Computed values

formula, symmetry, system, theory, QTAIM (Bader) net atomic charge of Ca at the saddle point [e], local magnetic moment on Ca in the transition state [μ_B], transition-state relaxation volume [Å³], d_min(Ca-Ru) at the TS [angstrom], d_min(Ca-Al) at the TS [angstrom]
RuAl, Pm-3m, "Ca diffusion by exchange with a vacancy, on the Al sublattice, in a pair with one Al vacancy", DFT (r2SCAN), 1.14, 0, 12.3, 2.68, 2.99